Calculated properties

zinc-blende AlP by PBE+D4 -> mean electronic relative permittivity 8.142, long-wavelength refractive index (mean over directions) 2.853, birefringence (extraordinary less ordinary index) 0.000 [experimental value: electronic permittivity = 7.56, refractive index = 3 (zincblende, 300 K)]
monoclinic NbGa2SbO8 [#8] by r2SCAN+D3(BJ) -> mean electronic relative permittivity 3.994, long-wavelength refractive index (mean over directions) 1.998
cubic GaN by PBEsol -> mean electronic relative permittivity 5.966, long-wavelength refractive index (mean over directions) 2.443, birefringence (extraordinary less ordinary index) 0.000 [experimental value: electronic permittivity = 5.35 (zinc blende, single crystal, 300 K), refractive index = 2.3 (zinc blende, infrared)]
rhombohedral Zr3Ge3N8 [#146] by PBE (remark: doubtful) -> mean electronic relative permittivity 7.287, long-wavelength refractive index (mean over directions) 2.699
HgF2 [P42/mnm] by PBEsol (remark: doubtful) -> mean electronic relative permittivity 3.318, long-wavelength refractive index (mean over directions) 1.821
hexagonal LiO [#194], (0001) biaxial strain, ε = -0.75% by LDA -> mean electronic relative permittivity 3.213, long-wavelength refractive index (mean over directions) 1.792, birefringence (extraordinary less ordinary index) 0.339
monoclinic AlIn2P2As [#8], +2% uniaxial strain parallel to [010] by PBEsol (remark: doubtful) -> mean electronic relative permittivity 11.20, long-wavelength refractive index (mean over directions) 3.347
orthorhombic Zn2CdS2Te [#44] by PBE (remark: doubtful) -> mean electronic relative permittivity 7.554, long-wavelength refractive index (mean over directions) 2.748